Calculated properties

Sc3Y2N5 (space group I4/mmm, no. 139) by PET-OMat-S+D3(BJ) (machine-learned potential) (remark: without LO-TO splitting) → highest zone-center phonon 642 cm-1
W2MoN3 (space group P-6m2) by MACE-MPA-0 (machine-learned potential) (remark: without LO-TO splitting) → highest zone-center phonon 582 cm-1
Ge2Sb2Se2Te3 (space group Cm, no. 8) by SevenNet-l3i5 (machine-learned potential) (remark: without LO-TO splitting) → highest zone-center phonon 186 cm-1
LaYFe2O6 (space group P4/mmm) by SevenNet-0 (machine-learned potential) (remark: without LO-TO splitting) → highest zone-center phonon 708 cm-1
CuCd2Al (space group Pm, no. 6) by MACE-MPA-0 (machine-learned potential) (remark: without LO-TO splitting) → highest zone-center phonon 264 cm-1
ZnLa2P2Te (space group P-6m2, no. 187), (0001) plane strained biaxially by -0.75% by PET-MAD-S 1.6 (machine-learned potential) (remark: without LO-TO splitting) → highest zone-center phonon 421 cm-1
GaAlSb2 (space group R3m, no. 160), -0.75% uniaxial deformation along [0001] by DFT-LDA (remark: without LO-TO splitting) → highest zone-center phonon 328 cm-1
WC-type MoN (space group P-6m2), +1.6% biaxial strain in the (0001) plane by PET-MAD-S 1.6 (machine-learned potential) (remark: without LO-TO splitting) → highest zone-center phonon 395 cm-1